Calculated properties

amorphous form of InGaZnO₄, In atom (neighbours O at 2.13, 2.24, 2.27, 2.28 and 2.43 Å; nearest metal Ga at 2.98 Å; 2.12 Å from the defect) with the most spin in its sphere at an O vacancy (charge +1; the missing O was bonded to 1 In, 1 Ga and 1 Zn; nearest metals Ga at 1.8 Å, In at 2.1 Å, Zn at 2.7 Å, Zn at 3.0 Å and Ga at 3.4 Å) by HSE06 on r2SCAN geometries (remark: a learned potential made the glass; this form is never the stable one in HSE06) -> spin-up minus spin-down s-electron count in the atomic PAW sphere 0.099 electrons, p component of the local spin magnetization in the PAW sphere 0.060 electrons, d-orbital spin population in the atom's PAW sphere 0.011 electrons